First-principles data

We ran r2SCAN meta-GGA on a (0001)-oriented surface of beta-Si3N4 (slab thickness = 5.9 Å) and found that its ionization potential is 6.39 eV.
We ran HSE06@PBE on a (11-20)-oriented surface of trigonal InGaAlN3 (space group P3m1, No. 156) (slab thickness = 4.9 Å) and found that its conduction band minimum below the vacuum level is 4.16 eV.
We ran DFT (PBE) on the (110) surface of RuFe2Ni (space group P4/mmm) (6.3 Å film) and found that its electronic density of states near the Fermi level (within about 0.2 eV) is 1.441 states/eV per atom, its spin polarisation near the Fermi level is -11.77 % and its highest spin moment of any atom is 3.026 μB.
When a (100)-oriented surface of orthorhombic HfPtSi2 (space group Pmn2_1, No. 31) (slab thickness = 8.2 Å) is calculated with DFT (PBE), the mean nearest-neighbour (NN) spacing is 2.551 Å, the z_max − z_min of the slab's atomic positions is 6.441 Å and the shortest interatomic distance d_min is 2.485 Å.